Calculated properties

With HSE06, we obtain for an O vacancy near the SiO2/Al0.25Ga0.75N interface, polar faces of Al0.25Ga0.75N (1.4 Å into a-SiO2 from interface 1, where SiO2 meets the metal-polar (0001) face of Al0.25Ga0.75N, neighbours: 1 Ga, 2 Si) (remark: one site in one model) a net spin moment (charge state -1) of 1 μB, a shortest distance across the vacancy, Si-Ga (charge state -1) of 3.70 Å and a largest Hirshfeld spin of one atom, on Ga (charge state -1) of 0.54 μB. With B3LYP-D4/C-PCM, we obtain for the third transition state in the aqueous cleavage of the Si-Si bond of SiF2-Si on an edge of a ten-atom cage cut from silicon and capped with H, as on a (100) face (a cluster model of silicon) by NH2O⁻ (3 further explicit waters, etchant at 1 mol/L, associative path; at this point: H transfer) a Si-Si distance (bond to the leaving group) of 2.460 Å and a magnitude of the imaginary frequency of 710 cm-1. With r2SCAN on HSE06 geometries, we obtain for a C(O)-Hf(Zr) pair in monoclinic zirconia [P2_1/c] (charge -1, spin 1/2, on the O site with 4 Zr at a mean 2.21 Å, about C1 symmetry, nucleus: O with 2 Zr at 2.05 to 2.06 Å and 1 Hf at 2.16 Å, 2.95 Å from the atom with the most spin) (remark: this charge is never the stable one) a quadrupole coupling eQVzz/h of ¹⁷O of -0.53 MHz and a net spin on the atom (in its Voronoi cell) of 0.023 electrons. With one-shot HSE06 on r2SCAN+rVV10 orbitals and geometries, we obtain for a free-standing (-111) slab of monoclinic (P21/c) HfO2 with 6 cation layers (with 2 H2O taken up on each face, doped with 1 La for Hf and 1 interstitial H per 44 Å² cell, dopants in the middle layers) (remark: not checked against measurements) a solution energy (taking up hexagonal La2O3 and H2O and giving off monoclinic HfO2) of 1.165 eV per La. With r2SCAN, we obtain for a Ga atom (bonded to 4 O and 1 H; to 4 O without the defect; 2.14 Å from the defect) at interstitial H (charge -1; as H on metal; nearest metals Zn at 1.6 Å, Ga at 2.1 Å, Ga at 2.4 Å, Zn at 3.0 Å and Zn at 3.1 Å) in amorphous Ga-Zn oxide (Ga:Zn = 1:1) (remark: not checked against measurements; a learned potential made the glass; usually not the lowest form at this charge; without the cell's charged background, about 0.2 eV higher per unit of positive charge; with the core hole its sign may differ) an initial-state Ga 1s binding-energy shift (relative to its element's mean in the defect-free film) of 0.07 eV and an initial-state Ga 1s binding-energy shift (relative to the same atom without the defect) of -0.16 eV. Calculations on a 4-layer stack of H-MoTe2 in AbA BcB AbA BcB stacking (stacking order: bottom → top, anions: uppercase) with rev-vdW-DF2 (remark: not checked against measurements; sensitive to the choice of valence shells) yield an interlayer binding energy (per interface) of 22.77 meV/Å². Calculations on a C atom (bonded to H and 2 C, and to Ta of the surface; C-C 1.36 to 1.47 Å, C-surface Ta 2.85 Å; one of 2 alike) of intact adsorbed MgCp2 on bare cubic TaN(100), distorted (coverage 0.65 per nm²) with RPBE ΔSCF on r2SCAN+rVV10 geometries (remark: its lab check passed, but had no case like this; the thin slab distorts; the surface is metastable, as it has a lower form; partly dissociated, with a bond stretched by over 18%; the slab is probably too thin, so it may be 0.4 eV off) yield a core-level C 1s binding energy (from the Fermi level, calibrated to one measured line) of 284.50 eV. With PBEsol ΔSCF on r2SCAN+rVV10 geometries, we obtain for a surface Al atom (bonded to 3 N; 1.9 Å below the adsorbate-free surface's top heavy atom) beside intact adsorbed InMe3 on AlN(0001), with three F for every four top Al atoms (coverage 1.00 per nm²) (remark: its lab check passed, but had no case like this; the slab has an unscreened polarization field; partly dissociated, with a bond stretched by over 18%; the slab's own field lowers the top's lines by roughly 0.55 eV against the substrate's; its calibration, in a metal, may not carry over; at best metastable, as a reacted form is lower; a bond of the surface opens) a core-level Al 2p3/2 binding energy (from the vacuum level of the adsorbate-free surface, calibrated to one measured line) of 80.43 eV. With r2SCAN, we obtain for Hf hopping between interstitial positions in θ-alumina (path: the lowest for long-range travel along one line, charge +2) (remark: depends on the cell's size; a rival form or path lies close; not checked against measurements) a migration barrier at a hydrostatic volume change of -1.5% of 2.569 eV, a migration barrier at a hydrostatic volume change of +1.5% of 2.817 eV, a migration barrier at -2% biaxial strain in the (001) plane of 2.841 eV, a migration barrier at +2% biaxial strain in the (001) plane of 2.633 eV, a migration barrier at -1% strain under uniaxial stress along [100] of 2.800 eV and a migration barrier at +1% strain under uniaxial stress along [100] of 2.586 eV. Calculations on the reaction RuOF4* → RuOF3* + F* on Ru(0001) precovered with 15.7 Zn per nm² (1.02 nm² cell) with r2SCAN+rVV10//rev-vdW-DF2 (remark: the same calculation in rev-vdW-DF2 missed its lab check on clean surfaces' barriers; the barrier may be far too high, as the path may not begin at the reactant's lowest pose; it binds differently on the clean surface) yield an energy of the transition state less that on the clean surface, both relative to the gas of 1.61 eV. Calculations on the surface reaction SiI2N(CH3)2_ads → N(CH3)2_ads + SiI2_ads at the Si/Ti-terminated (0001) surface of Ti5Si3 with harmonic transition-state theory on r2SCAN+rVV10//rev-vdW-DF2 (remark: the same calculation in rev-vdW-DF2 missed its lab check on barriers; run without spin, with rev-vdW-DF2's change with spin added; the program warned about an electronic state) yield a log10 of the forward rate constant in s⁻¹ (200 °C) of -1.0, a log10 of the forward rate constant in s⁻¹ (300 °C) of 1.6, a log10 of the forward rate constant in s⁻¹ (400 °C) of 3.4 and a log10 of the backward rate constant in s⁻¹ (300 °C, per site at unit coverages) of -1.1. With r2SCAN with HSE06 band edges, we obtain for a C(Zn) center in ordered Mg0.25Zn0.75Se [P-43m] (ordered phase of the alloy) a highest stable charge of 2 e. With ωB97X-D3(BJ), we obtain for the gas-phase formation of HfH4 and HCl from HfH3Cl and H2 by protonolysis a Hf-Cl distance (reacting bond in the first reactant) of 2.32 Å, a Hf-Cl Mayer bond order (reacting bond in the first reactant) of 1.15, a Hirshfeld charge on the Hf in the first reactant of 0.72 e, a H-H distance (reacting bond in the second reactant) of 0.76 Å and a H-H Mayer bond order (reacting bond in the second reactant) of 1.00. With HSE06, we obtain for a C vacancy with added 4 H near the interface of SiO2 on the polar faces of 4H-SiC (distance from interface 1 3.8 Å, within 4H-SiC, (0001) Si-face in contact with SiO2) (remark: one site in one model) a net spin moment (charge state +1) of 1 μB and a largest Hirshfeld spin of one atom, on Si (charge state +1) of 0.12 μB. With PW6B95-D3(BJ)//ωB97X-D3(BJ), we obtain for the pre-abstraction complex for MoF5 + SiCl3 → MoF4 + SiCl3F (gas phase) (in the S = 1 spin state) (remark: not checked against measurements) an enthalpy at 298 K relative to the separated reactants of -26.0 kJ/mol. Calculations on Ta migration by the vacancy mechanism in NbSi2 [P6222] (on Nb's site, paired with a vacancy of Nb, rich limits set by the pure elements or spontaneous vacancies, ignoring other compounds) with r2SCAN (remark: this method missed its lab check; an upper bound; diffusion in real samples may be far faster) yield an activation energy of diffusion with equilibrium vacancies (Nb-rich) of 9.01 eV and an activation energy of diffusion with equilibrium vacancies (Si-rich) of 7.41 eV. Calculations on a bilayer of WSiGeN4 (N-Ge-N-W-N-Si-N from the bottom) on MoSi2N4 in AbBcBbA CbBaBbC stacking (site order bottom to top, uppercase = anion, coherently strained layers) with rev-vdW-DF2 with spin-orbit coupling (remark: not checked against measurements) yield a theoretical band gap of 1.51 eV. Calculations on an N dangling bond (backed by three Ga) with added F near the interface of Si3N4 on the polar faces of GaN (1.0 Å into the GaN from interface 2, the N face, (000-1), of GaN against Si3N4) with TASK (remark: one site in one model; a lower structure may be missing; the passivant doesn't stay bonded at the defect; the defect moves or rebonds away from this site; its depth differs with its charge; the same calculation in HSE06 missed its lab check) yield a transition level above valence band of GaN (-1/-2) of 1.09 eV. Calculations on AlH(CH3)2* dissociation into Al(CH3)2* and H* on Al-terminated Al3Ta(110) with 5.7 preadsorbed I atoms per nm² (supercell area of 1.4 nm²) with optB88-vdW//rev-vdW-DF2 (remark: the same calculation in rev-vdW-DF2 missed its lab check on clean surfaces' barriers; it binds differently on the clean surface) yield an energy of the transition state less that on the clean surface, both relative to the gas of 0.09 eV. With r2SCAN+rVV10 with HSE06 band edges, we obtain for S on Sb's site in Al4Sb3As [P-43m] (an ordered alloy, with the pure elements as reservoirs) (remark: not checked against measurements) a formation energy with Fermi level in mid gap of -0.85 eV and a most stable charge with Fermi level in mid gap of 1 e. Calculations on a regular Si-Si bond with 2 added H in the interfacial region of Si4O5N2 on Si(001) (a-Si4O5N2 side of interface 2, d = 0.1 Å) with r2SCAN (remark: one site in one model; a lower state of another sort isn't counted; not checked against measurements) yield a binding energy (positive if bound) relative to 2 free H atoms (charge 0 before and after) of 4.14 eV, a binding energy (positive if bound) relative to 2 free H atoms (Fermi level at the VBM of Si) of 4.14 eV, a binding energy (positive if bound) relative to 2 free H atoms (Fermi level at mid-gap of Si) of 4.14 eV and a binding energy (positive if bound) relative to 2 free H atoms (Fermi level at the CBM of Si) of 4.14 eV. Calculations on Ir(EtCp)(CO)2 + OH → Ir(cyclo[C(CHCH3)CHCHCHCH])(CO)2 + H2O (gas-phase abstraction) with transition-state theory with Eckart tunneling on ωB97M-V//ωB97X-D3(BJ) (remark: not checked against measurements; overstated, as the saddle lies below the reactants) yield a log10 of the rate constant in cm³ molecule⁻¹ s⁻¹ (100 °C, high-pressure limit) of -11.9, a log10 of the rate constant in cm³ molecule⁻¹ s⁻¹ (200 °C, high-pressure limit) of -12.1, a log10 of the rate constant in cm³ molecule⁻¹ s⁻¹ (300 °C, high-pressure limit) of -12.3 and a log10 of the rate constant in cm³ molecule⁻¹ s⁻¹ (400 °C, high-pressure limit) of -12.4. Calculations on a Zn atom (bonded to 4 O; 3.13 Å from the defect) at interstitial H (charge -1; as H on metal; nearest metals Zn at 1.6 Å, Zn at 1.7 Å, Zn at 2.8 Å, Ga at 3.0 Å and Zn at 3.1 Å) in a-GaZnO (Ga:Zn = 2:1) with HSE06 on r2SCAN geometries (remark: such values missed their lab check; a learned potential made the glass; usually not the lowest form at this charge) yield a quadrupole coupling C_Q of ⁶⁷Zn of 23.2 MHz. With LAK on r2SCAN geometries, we obtain for a Ga atom (with a share of the trapped electrons; neighbours O at 1.85, 1.87 and 1.90 Å; nearest metal Ga at 2.44 Å; 3.36 Å from the defect) at interstitial H (charge -1; as a hydroxyl; nearest metals Ga at 2.4 Å, Ga at 2.6 Å, Ga at 3.0 Å, Ga at 3.4 Å and Ga at 3.4 Å) in a-Ga2O3 (remark: such values missed their lab check; a learned potential made the glass; metals trap two of the electrons; includes a lasting rearrangement of the glass) a quadrupole coupling C_Q of ⁷¹Ga of -24.1 MHz and a field-gradient asymmetry η of 0.63.